First-principles data

Crystal	Case	Method	Remark	Enthalpy at 298 K relative to the separated reactants [kJ/mol]
product complex for the gas-phase ligand-exchange reaction Hf(CH$_3$)F$_3$ + Al(CH$_3$)$_3$ → Hf(CH$_3$)$_2$F$_2$ + Al(CH$_3$)$_2$F	singlet	PW6B95-D3(BJ)//ωB97X-D3(BJ)	not checked against measurements	-124.0
product complex of the gas-phase abstraction Pt(acac)2 + O → Pt(CH3C(O)CHC(CH2)O)(acac) + OH	triplet; acac: acetylacetonate	PBE0-D3(BJ)//ωB97X-D3(BJ)	not checked against measurements	-128.7
the reactant complex of the gas-phase protolysis AlH(CH3)2 + CH3CH(CH3)OH → Al(CH3CH(CH3)O)(CH3)2 + H2	singlet	r²SCAN-D4//ωB97X-D3(BJ)	not checked against measurements	-91.5
pre-reactive complex for the protonolysis reaction TiF$_4$ + CH$_3$CH$_2$OH → Ti(CH$_3$CH$_2$O)F$_3$ + HF in the gas phase	singlet	PW6B95-D3(BJ)//ωB97X-D3(BJ)	not checked against measurements	-58.7
the product complex of the gas-phase ligand exchange Nb(N(CH3)2)5 + AlH(CH3)2 → NbH(N(CH3)2)4 + Al(N(CH3)2)(CH3)2	singlet	r²SCAN-D4//ωB97X-D3(BJ)	not checked against measurements	-156.2
pre-reaction complex for the gas-phase abstraction reaction Zn(C$_2$H$_5$)$_2$ + CH$_3$ → Zn(C$_2$H$_4$)(C$_2$H$_5$) + CH$_4$	doublet	r²SCAN-D4//ωB97X-D3(BJ)	not checked against measurements	-18.1
gas-phase SiBr(CH$_3$)$_3$···Al(CH$_3$)$_3$ adduct formed prior to ligand exchange to Si(CH$_3$)$_4$ and Al(CH$_3$)$_2$Br	singlet	PW6B95-D3(BJ)//ωB97X-D3(BJ)	not checked against measurements	-37.3
the reactant complex of the gas-phase ligand exchange Ti(N(CH3)2)3Cp + AlH3 → TiH(N(CH3)2)3 + AlH2Cp	singlet	PW6B95-D3(BJ)//ωB97X-D3(BJ)	not checked against measurements	-130.1
reactant complex of the gas-phase insertion Co(tmeda)Cl2 + SiF2 → Co(SiClF2)(tmeda)Cl	quartet; tmeda: tetramethylethylenediamine	r²SCAN-D4//ωB97X-D3(BJ)	not checked against measurements	-65.3
reactant complex of the gas-phase abstraction CuI + SiCl3 → Cu + SiCl3I	doublet	PBE0-D3(BJ)//ωB97X-D3(BJ)	not checked against measurements	-119.0
reactant complex of the gas-phase protolysis MoH2Cp2 + CH3CH2OH → MoH(CH3CH2O)Cp2 + H2	singlet	PW6B95-D3(BJ)//ωB97X-D3(BJ)	not checked against measurements	-28.8
the product complex of the gas-phase protolysis Cu(P(CH3)3)Cp + HI → Cu(P(CH3)3)I + CpH	singlet	r²SCAN-D4//ωB97X-D3(BJ)	not checked against measurements	-129.0
product complex for the gas-phase ligand-exchange reaction ZrHF$_3$ + SiH$_4$ → ZrH$_2$F$_2$ + SiH$_3$F	singlet	ωB97M-V//ωB97X-D3(BJ)	not checked against measurements	66.3
product complex of the gas-phase ligand exchange Co(Me-amd)2 + AlCl3 → Co(Me-amd)Cl + Al(Me-amd)Cl2	quartet; Me-amd: N,N'-dimethylacetamidinate	r²SCAN-D4//ωB97X-D3(BJ)	not checked against measurements	-279.0
post-reaction complex of the silylation IrCl3 + SiHCl3 → Ir(SiCl3)Cl2 + HCl in the gas phase	triplet	PBE0-D3(BJ)//ωB97X-D3(BJ)	not checked against measurements; strong spin-orbit coupling is left out	-114.5
reactant complex of the gas-phase addition MoO2Cl2 + SiH3N(CH3)2 → MoO(N(CH3)2)(SiH3O)Cl2	singlet	ωB97M-V//ωB97X-D3(BJ)	not checked against measurements	-62.9